Computed values

compound; space group; case; method; remark; result
Ga9As8N; P1; (1-11) surface; r2SCAN+rVV10; may be polar; surface energy 1.00 J/m²
Sc5Bi4Te; I4/m; -; r2SCAN+rVV10; -; magnetic moment 0.00 μB per atom
Ca3Lu2Ta2Mo3O20; P2/c, no. 13; -; HSE; -; formation energy -2.85 eV per atom
RbNiN2; P4/mmm; -; r²SCAN; -; "density 3.36 g/cm³; energy above competing phases 20 meV/atom; cohesive energy 3.87 eV/atom; states at Fermi level 0.30 per eV per atom"
VMo3N4; P63mc; (30-31) surface; r²SCAN; -; surface energy 2.39 J/m²
(01-3) Lu7BiMo4O24 surface; P1, no. 1; -; r2SCAN+U; may be polar; surface energy 0.98 J/m²
ScAgCd; I4mm, no. 107; start: r²SCAN; G0W0@r2SCAN; -; "lifetime of electrons at 2 eV by G0W0 2.2 fs; inelastic mean free path of electrons at 2 eV by G0W0 0.4 nm; lifetime of holes at 2 eV by G0W0 6.9 fs; inelastic mean free path of holes at 2 eV by G0W0 4.8 nm; inelastic mean free path of electrons at 5 eV by G0W0 0.4 nm"
ilmenite-type zinc metagermanate; R-3, no. 148; -; r²SCAN; -; formation energy -1.76 eV per atom
(10-10) NaTaO2 surface; P63/mmc, no. 194; -; r²SCAN; -; surface energy 1.64 J/m²
(01-15) ordered GeSiI0.5Br0.5 surface; P3m1, no. 156; -; r2SCAN+rVV10; perhaps lowered by a distortion; surface energy 0.61 J/m²
Cs2AgNbTe4; Fddd; -; r²SCAN; -; volume 42.3 Å³ per atom
Pb4Sb3; R-3m, no. 166; -; r2SCAN, from the Fermi surface; -; mean plasma frequency in r2SCAN 4.58 eV
MgNiPt2O6; R3, no. 146; -; r2SCAN+U; the magnetic order is undecided; "largest atomic moment 1.68 μB; magnetisation 0.22 T; lead of parallel spins over the best other order 0.0 meV per magnetic atom"
CaYCrTcO6; P21, no. 4; -; r2SCAN+U with independent particles and r2SCAN+U's gap; -; "spread of the onset of absorption between polarisations 0.11 eV; electronic permittivity by independent particles 5.69; absorption coefficient at 589 nm 0.00 per μm; limiting solar efficiency of a film 30 nm thick 3.1 %"
Sb2SiO5; Cmc21; -; r²SCAN; -; volume 13.7 Å³ per atom
Rb2UWSb2O12; C2/m, no. 12; -; r²SCAN; -; "shear modulus 73 GPa; Young's modulus 177 GPa"